F⁻-induced Si–Si bond scission in the silicon model cluster Si(OH)3–SiH2F in water, 3 additional explicit water molecules, 1 M etchant, associative mechanism by DLPNO-CCSD(T)/CBS//B3LYP-D4 plus ωB97M-V/SMD solvation (remark: this method missed its lab check) -> reactant-complex free energy at 25 °C, referenced to the free reactants 16.9 kJ mol⁻¹, Gibbs free energy of the first transition state (Si-F bond formation) relative to the separated reactants at 25 °C 32.7 kJ mol⁻¹, Gibbs free energy change for forming the intermediate adduct from the separated reactants at 25 °C 20.6 kJ mol⁻¹, free-energy change at 25 °C on going from the separated reactants to the second transition state (in which Si–Si breaks and H is transferred) 52.1 kJ mol⁻¹, ΔG of the product complex vs. separated reactants (25 °C) -96.5 kJ mol⁻¹
α-cristobalite SiO2(101) slab with single (Q3) silanols at a coverage of 4.9 nm⁻², Si atom (in C6H18SbSi2Sn; bonded to 3 C and Sb; one of 2 alike) of the adsorbed product of the step O-SnCl* + Sb(SiMe3)3 → O-Sn(Sb(SiMe3)2)* + SiMe3Cl (earlier: SnCl2 binds at O-H and loses Cl as HCl), coverage = 0.61/nm2 by r2SCAN ΔSCF on r2SCAN+rVV10 geometries (remark: its lab check passed, but had no case like this; the product may have lower forms; less sure, as electrons probably drifted into a level that the hole pulls down) -> Si 2p3/2 core-level binding energy (CLBE, from the surface's pre-adsorption vacuum level, aligned to one measured peak) 105.16 eV, ΔEB(Si 2p3/2) relative to the substrate line -3.48 eV, relaxation contribution to the Si 2p3/2 chemical shift with respect to the substrate peak -1.13 eV
O4 Si1 Zr1 (I4_1/amd, No. 141), Y_{Zr}-P_{Si} associate, +1 charge state, S = 1/2, symmetry close to Cs by HSE06 -> total spin population on the O atoms 1.04 electrons, total spin population on the P atoms 0.00 electrons, total spin population on the Si atoms -0.02 electrons, total spin population on the Y atoms -0.01 electrons, total spin population on the Zr atoms -0.02 electrons
clean Rh(111), C atom (in C8H13Pt; bonded to 3 H and Pt; C-Pt 2.02 Å) of the adsorbed product of the step Pt(MeCp)Me3 → Pt(MeCp)Me2* + Me*, coverage = 1.01/nm2 by PBEsol ΔSCF on r2SCAN+rVV10 geometries (remark: not checked against measurements; the product may have lower forms) -> C 1s BE shift (adsorbate-free surface WF added, ref. C bonded to 3 H and Pt in MeCpPtMe3 gas) -0.78 eV